Simulation summary

At the ωB97M-V/SMD//B3LYP-D4 level, the aqueous cleavage of the Ge-O bond of Ge(OH)3-OSiH3 (a cluster model of SiGe's oxide) by F⁻ (2 further explicit waters, etchant at 1 mol/L, associative path) (remark: this method missed its lab check) shows a ΔE_elec of the reactant complex vs. separated reactants of -69.5 kJ mol⁻¹, an electronic energy of the first transition state (Ge-F bond formation) relative to the separated reactants of -60.8 kJ mol⁻¹, an adduct-intermediate electronic energy measured from the reactants at infinite separation of -86.8 kJ mol⁻¹, an electronic energy of TS2 (Ge-O bond cleavage) relative to the separated reactants of -27.8 kJ mol⁻¹ and a ΔE_elec of the product complex vs. separated reactants of -72.5 kJ mol⁻¹.